First-principles data

Ti diffusion along the coincidence interface between Rh (111) and the Ta-terminated (0001) face of WC-type TaN, commensurate 16:13 interface supercell, rotated 13.9°, TaN strained 1.5%/1.5% by DFT (r2SCAN) (remark: this method missed its lab check; an idealized interface) -> diffusion barrier of the Ti_RhV_Rh pair along [-101] 1.81 eV, diffusion barrier of the Ti_RhV_Rh pair along [1-21] 1.81 eV
Ti diffusion along the Σ5 (210)[001] symmetric tilt grain boundary in fcc Rh by RPBE (remark: the same calculation in r2SCAN missed its lab check) -> diffusion barrier of the Ti_RhV_Rh pair along [001] 1.05 eV, diffusion barrier of the Ti_RhV_Rh pair along [1-20] 1.33 eV, Ti interstitial/interstitialcy migration energy, [001] direction 0.88 eV, Ti interstitial/interstitialcy migration energy, [1-20] direction 1.13 eV